With r²SCAN+rVV10, we obtain for HfCp(NMe2)3 adsorbed on bare β-Si3N4(0001) (not dissociated, surface concentration 0.67E14 cm-2) (remark: partly dissociated, with a bond stretched by over 18%; the surface is metastable, as it has a lower form; at best metastable, as a reacted form is lower in r2SCAN+rVV10) a shortest interfacial Hf-N bond, adsorbate Hf to substrate N of 2.22 angstrom, a shortest interfacial C-Si bond, adsorbate C to substrate Si of 1.92 angstrom, a shortest interfacial N-Si bond, adsorbate N to substrate Si of 1.79 angstrom, a largest change in d(Hf–C) from the free to the adsorbed molecule of 1.412 angstrom, a largest change in d(Hf–N) from the free to the adsorbed molecule of 0.310 angstrom and a largest change in C-C bond length on adsorption of 0.070 angstrom.